a C dangling bond (backed by three Si, a C adatom over a second-layer C) with added H near the interface of nitrided SiO2 on the polar faces of 4H-SiC (0.4 Å into nitrided a-SiO2 from interface 1 (Si-face 4H-SiC(0001)/SiO2)) was studied in r2SCAN (remark: one site in one model; one charge is only metastable; a lower structure may be missing; the defect moves or rebonds away from this site; the same calculation in HSE06 missed its lab check), where its thermodynamic charge-state transition energy (+1/0) measured from the valence band top of 4H-SiC equals -0.37 eV.